formula, space group, functional, modulus of rigidity [GPa], elastic modulus [GPa]
Fe14CoAl, Cmmm, r2SCAN, 79, 206
monoclinic Li2HfSe3, C2/m, r2SCAN+rVV10, 31.6, 77